Computed values

Compound; Method; Remark; Excess energy of the grain boundary per unit area [J m⁻²]; Excess volume per area, ΔV/A [angstrom]
sigma 9 asymmetric [1-10] tilt boundary between the (5 5 11) and (1 1 13) faces of two fcc Rh grains; r2SCAN; "this method missed its lab check; may depend on the cell's size"; 1.195; 0.16